rhombohedral CrZr4N5 (No. 166) by r2SCAN -> magnetic moment 0.2 μB/atom
tetragonal Bi2SmO4Cl (No. 123) by SOGGA -> magnetic moment 0.6 μB/atom